Calculated properties

Calculations on tetrakis(ethylmethylamido)hafnium adsorbed on a full inhibitor layer of trimethoxy(propyl)silane (bound by Si(nPr)(OMe)3 + H* → SiC5H13O2* + CH4O; 2.8 per nm²), less one molecule per cell, on a-SiO2 slab with 4.1 surface OH per nm² (A = 1.45 nm² per cell) with transition-state theory on ωB97M-V//r2SCAN+rVV10 (remark: not checked against measurements; crowded by its periodic images; one patch of a glass that a learned potential made; the slab has a lower form; with estimated vibrations) yield an Arrhenius activation energy of molecular desorption at 250 °C of 1.24 eV, a log10 of the rate coefficient for molecular desorption in s⁻¹ at 150 °C of 5.7, a log10 of the rate coefficient for molecular desorption in s⁻¹ at 250 °C of 8.5 and a log10 of the rate coefficient for molecular desorption in s⁻¹ at 350 °C of 10.4. With transition-state theory on r2SCAN+rVV10, we obtain for MoOF4 adsorbed on a full inhibitor layer of acetic acid (bound by AcOH + NH2* → C2H3O2* + NH3; 4.3 per nm²), less one molecule per cell, on amorphous Si3N4 with 4.3×10¹⁴ cm⁻² NH2 and 4.3×10¹⁴ cm⁻² NH (A = 1.16 nm² per cell) (remark: not checked against measurements; one patch of a glass that a learned potential made; the slab has a lower form; with estimated vibrations) an Arrhenius activation energy of molecular desorption at 400 °C of 1.24 eV, a log10 of the desorption prefactor of the molecularly adsorbed species in s⁻¹ at 400 °C of 17.0, a log10 of the rate coefficient for molecular desorption in s⁻¹ at 250 °C of 5.0, a log10 of the rate coefficient for molecular desorption in s⁻¹ at 400 °C of 7.7 and a log10 of the rate coefficient for molecular desorption in s⁻¹ at 550 °C of 9.4. Calculations on tetrakis(ethylmethylamido)hafnium adsorbed on a full inhibitor layer of aniline (bound by aniline → C6H6N* + ½ H2; 1.9 per nm²), less one molecule per cell, on bare Ru(0001) slab (A = 1.57 nm² per cell) with transition-state theory on rev-vdW-DF2//r2SCAN+rVV10 (remark: not checked against measurements; with estimated vibrations) yield an Arrhenius activation energy of molecular desorption at 250 °C of 2.45 eV, a log10 of the rate coefficient for molecular desorption in s⁻¹ at 150 °C of -5.4, a log10 of the rate coefficient for molecular desorption in s⁻¹ at 250 °C of 0.2 and a log10 of the rate coefficient for molecular desorption in s⁻¹ at 350 °C of 4.0. With transition-state theory on r2SCAN+rVV10, we obtain for SiH2Cl2 adsorbed on a-Al2O3 slab with 7.2 surface OH per nm² (A = 1.11 nm² per cell) (remark: not checked against measurements; includes a surface proton's move; one patch of a glass that a learned potential made; the slab has a lower form) an Arrhenius activation energy of molecular desorption at 250 °C of 0.97 eV, a log10 of the desorption prefactor of the molecularly adsorbed species in s⁻¹ at 250 °C of 17.5, a log10 of the rate coefficient for molecular desorption in s⁻¹ at 150 °C of 6.0, a log10 of the rate coefficient for molecular desorption in s⁻¹ at 250 °C of 8.2, a log10 of the rate coefficient for molecular desorption in s⁻¹ at 350 °C of 9.7 and a log10 of the rate coefficient for molecular desorption in s⁻¹ at 450 °C of 10.7. With transition-state theory on r2SCAN+rVV10, we obtain for Hf(NO3)4 adsorbed on a full inhibitor layer of acetic acid (bound by AcOH → C2H3O2* + ½ H2; 7.4 per nm²) on bare W(110) slab (A = 1.48 nm² per cell) (remark: not checked against measurements; the adsorbed precursor is ionized, so this holds only at about one per cell; with estimated vibrations) an Arrhenius activation energy of molecular desorption at 250 °C of 0.82 eV, a log10 of the desorption prefactor of the molecularly adsorbed species in s⁻¹ at 250 °C of 17.7, a log10 of the rate coefficient for molecular desorption in s⁻¹ at 150 °C of 7.9, a log10 of the rate coefficient for molecular desorption in s⁻¹ at 250 °C of 9.8 and a log10 of the rate coefficient for molecular desorption in s⁻¹ at 350 °C of 11.0.